compound, case, method, defect formation energy of the +1 charge state for EF at the valence band edge [eV], defect formation energy of the 0 charge state for EF at the valence band edge [eV], defect formation energy of the -1 charge state for EF at the valence band edge [eV]
wurtz-kesterite copper zinc silicon sulfide, "interstitial hydrogen, at the allowed chemical potentials that minimize its formation energy", r2SCAN with HSE06 band edges, 0.76, 2.29, 3.39